Calculated properties

Crystal  Space group  Case  Theory  Remark  ρv² of the slowest elastic wave at 12.5% elongation [GPa]  ρv² of the slowest elastic wave at 20% elongation [GPa]
Co  P63/mmc  in tension along [0001], other stresses relaxed  DFT-PBEsol  past the first instability in PBEsol  34.5  -1.6